Computed values

* Si + Ni system (two neutral atoms in free space), most stable electronic state found, plus sign indicates excess positive charge on the Ni side: scalar-relativistic r2SCAN permanent dipole moment (PDM) at R = 0.2 Å -5.74 D, permanent dipole moment (PDM) at R = 0.25 Å -4.20 D, permanent dipole moment (PDM) at R = 0.3 Å -3.99 D, permanent dipole moment (PDM) at R = 0.35 Å -2.33 D, permanent dipole moment (PDM) at R = 0.4 Å 0.09 D, permanent dipole moment (PDM) at R = 0.45 Å -0.08 D
* bare Cu(111) surface, reaction [C4H9S]* + HfCp2Cl2 → Cl* + [C4H9S]Hf(C5H5)2Cl (HfCp2Cl2 = dichlorobis(cyclopentadienyl)hafnium) at a full inhibitor layer of butanethiol (bound by BuSH → C4H9S* + ½ H2; 6.1 per nm²), cell footprint 1.48 nm²: rev-vdW-DF2//r2SCAN+rVV10 (remark: not checked against measurements; a structure isn't fully relaxed; an inhibitor lifts off the surface, over an unknown barrier; from a constrained structure, not a true saddle; its electronic state is in doubt) ΔE_TS (vs. separated reactants) 2.45 eV, activation energy E_a referenced to the adsorbed state 2.88 eV
* a shorted capacitor of polar (Pca21) Hf0.5Zr0.5O2 (001) between Ti-ended TiN(111) electrodes, 8 cation planes thick, ordered alloy, rock-salt TiN strained to fit the film, abrupt single-domain model, polarization counted from cubic fluorite, with Ti in place of all the outermost cations at its top interface, polarized toward the top interface, planes counted from the interface that the polarization points away from: r2SCAN+rVV10 (remark: not checked against measurements; the film became distorted at an interface) DOS at the Fermi level in cation layer 1 0.22 per eV per cation, DOS at the Fermi level in cation layer 2 0.013 per eV per cation, DOS at the Fermi level in cation layer 3 0.0018 per eV per cation, DOS at the Fermi level in cation layer 4 0.00041 per eV per cation, DOS at the Fermi level in cation layer 5 0.0016 per eV per cation, DOS at the Fermi level in cation layer 6 0.029 per eV per cation
* CH3O adsorbed on Si-terminated ZrSi2(021) (axes c < a < b): rev-vdW-DF2 Bader net charge Q_ads -0.81 e, work function change upon adsorption at one adsorbate per 0.92 nm² -0.62 eV, highest harmonic wavenumber of the adsorbate 3033 cm-1
* aqueous C2H2O4, singlet, protonated at carboxyl O ×2; ligand, in any protonation state: oxalate: B3LYP-D4/C-PCM with no outer waters bond distance d(O–H) for the H with the most positive atomic charge 0.978 Å, zero-point vibrational energy (ZPVE) 126.8 kJ mol⁻¹
* OH-terminated α-cristobalite SiO2(101) (4.9 single silanols/nm²), etch step (*O)2ZrF2 + HF(g) → (*O)ZrF3···*OH (HF adding across the Zr-O back bond; once the site has reacted with 1 HF; Zr in place of the reacting Si atom; the site also has a dative bond to *OH), simulation cell with a 1.63 nm² cross-section parallel to the surface: r2SCAN+rVV10 transition-state Bader charge of the reacting Zr atom 2.79 e, transition-state Bader charge of the reacting O atom -1.51 e, transition-state Bader charge of the reacting F atom -0.74 e, transition-state Bader charge of the reacting H atom 0.69 e
* gas-phase dissociation 1-C6H12 → CH3CH2CHCH2CHCH2 + H, parent molecule: 1-hexene: r2SCAN-D4//ωB97X-D3(BJ) (remark: not checked against measurements) dissociation energy at 0 K 3.96 eV
* In(SiH3)(g) + e⁻ → In(g) + SiH3⁻(g): PBE0-D3(BJ)//ωB97X-D3(BJ) (remark: not checked against measurements) thermodynamic threshold energy at 0 K 0.71 eV
* amorphous InGaZnO4 (cooled at 270 K/ps), O atom (bonded to 4 In; 2.29 Å from the defect) at interstitial H (charge -1; as a hydroxyl; nearest metals Zn at 2.2 Å, Zn at 2.3 Å, In at 2.5 Å, In at 2.6 Å and In at 2.7 Å): LAK on r2SCAN geometries (remark: such values missed their lab check; a learned potential made the glass; metals trap two of the electrons, and in HSE06 such forms are almost never as stable as charge +1; includes a lasting rearrangement of the glass) C_Q(¹⁷O) 1.99 MHz
* [Pb(OH)(H2O)4]⁺ = [Pb(OH)2(H2O)2] + H2O + H⁺ (aqueous): r2SCAN-D4/SMD//B3LYP-D4 with no outer waters and a literature proton hydration energy (remark: the same calculation in ωB97M-V/SMD missed its lab check; the method's mean absolute error on like measurements is 4.0 log units) pKa value at 25 °C 8.6
* polar orthorhombic (Pca21) Hf0.5Zr0.5O2 with Ti on 6.25% of the cation sites, (111) film, -2% biaxial strain, one Hf15Zr15Ti2O64 SQS, lowest-barrier unconstrained switching path found, 32 f.u.: r²SCAN (remark: not checked against measurements) barrier height for polarization switching 25.8 meV per formula unit
* gas-phase ion-pair formation e⁻ + SiF3(Me-amd) → SiF2(Me-amd)⁺ + F⁻ + e⁻, Me-amd: N,N'-dimethylacetamidinato: r2SCAN-D4//ωB97X-D3(BJ) (remark: not checked against measurements) thermodynamic threshold energy at 0 K 8.43 eV
* the reaction Ni(dmap)* → Ni* + dmap* on Si-terminated NiSi2(111), dmap: 1-dimethylamino-2-propoxide: harmonic transition-state theory on optB88-vdW//rev-vdW-DF2 (remark: the same calculation in rev-vdW-DF2 missed its lab check on barriers; no saddle was found on the path) base-10 logarithm of the forward reaction rate constant in s⁻¹ at 200 °C 8.7, base-10 logarithm of the forward reaction rate constant in s⁻¹ at 300 °C 9.8, base-10 logarithm of the forward reaction rate constant in s⁻¹ at 400 °C 10.6, log10 of the reverse reaction rate per site in s⁻¹ at unit coverages and 300 °C 11.4
* the gas-phase dissociative ionization e⁻ + HfClBr3 → HfBr3 + Cl⁺ + 2 e⁻: r2SCAN-D4//ωB97X-D3(BJ) (remark: not checked against measurements) thermodynamic threshold energy at 0 K 18.26 eV
* pristine W(110), ordered monolayer of the phosphonic acid C18H39O3P (R-PO(OH)2 → RPO3* + H2, R = octadecyl), molecules packed at 4.04 per nm², 2 to a cell: optB88-vdW on rev-vdW-DF2 geometries (remark: not checked against measurements) SAM formation energy per molecule vs the unfunctionalized surface and gas-phase precursor (negative if exothermic) -5.55 eV
* (2×2) reconstruction of clean InAs(111)B, reaction H2S(g) → SH* + H* (dissociative adsorption) at two atoms of one trimer (bare As and bare As), cell cross-section 1.92 nm² parallel to the surface: transition-state theory on rev-vdW-DF2//r2SCAN+rVV10 (remark: r2SCAN+rVV10 missed its lab check on barriers) lg(r/s⁻¹) per free surface site, gas → TS, 1 Torr, 400 °C -6.8, lg(r/s⁻¹) per free surface site, gas → TS, 1 Torr, 550 °C -5.0, lg(r/s⁻¹) per free surface site, gas → TS, 1 Torr, 700 °C -3.7